Computed values

* Ni2CuAl3 (P4/mmm), (110) surface, 6.1 Å film: HSE03 calculated E_g 0.00 eV